DFT results

At the DFT (r2SCAN) level, Hf5Hg3 (321) [I4/mcm] shows a surface energy per unit area of 1.68 J m-2.
According to DFT (r2SCAN), the (20-1) surface of Hf5Zr3N2 [C2/m] has a vacuum work function of 4.20 eV.
According to DFT (r2SCAN), Ca11(CN2)2N6 [P42/mnm] has a formation energy of -0.99 eV/atom.
According to DFT (r2SCAN), CrB-type PrNi has a shear modulus μ of 16 GPa and an elastic modulus (E) of 45 GPa.
According to r²SCAN+rVV10, SrPtIn2 [Cmcm] has a shear modulus μ of 31 GPa and an elastic modulus (E) of 81 GPa.
According to r²SCAN+rVV10, Sc5MgAu6 (123) [Immm] has a vacuum work function of 3.82 eV.
At the DFT (r2SCAN) level, Ta8Zn [I4/mmm] shows a bulk modulus B0 of 192 GPa.
At the DFT (r2SCAN) level, In(TeO3)F (010) [P2_1/m] shows a surface energy per unit area of 0.43 J m-2.
At the r²SCAN+rVV10 level, Cs3TiTe3 [C2/m] shows an average volume per atom of 44.6 Å³/atom.
According to hybrid DFT (HSE06), Ga2SnTe [I-42d] has a computed min. direct gap of 0.70 eV.
According to DFT (r2SCAN), Mg15SnNb32O96 [C2] has a magnetization M of 0.00 μB/atom.
At the r²SCAN+rVV10 level, LiSnTe2 [R-3m] shows a magnetization M of 0.00 μB/atom.
At the DFT (r2SCAN) level, InGa2N3 (100) [Cmc2_1] shows a surface energy per unit area of 1.75 J m-2.
According to the study of a defect (r²SCAN+rVV10, against HSE06's band edges), a Fe atom occupying an Ag lattice site in Ag2CdSnSeS3 [Cm] has an E_f(defect) at EF = (EV + EC)/2 for the most favorable chemical potentials of 0.54 eV.
At the r²SCAN+rVV10 level, sigma-phase Nb2Ir (210) shows a surface energy per unit area of 3.12 J m-2.
At the G₀W₀@r²SCAN (with r²SCAN's spin-orbit coupling added) level, PbZrO3 [Pbam] shows a computed smallest direct gap from G0W0 with spin-orbit coupling of 3.92 eV and a computed Eg,dir − Eg (G0W0+SOC) of 0.00 eV.